1. CoRhCu2Al4 in Cmm2, No. 35: r2SCAN volume 12.7 Å³/atom
2. SrIrRh2In4 in C2/m, No. 12: r2SCAN volume 21.5 Å³/atom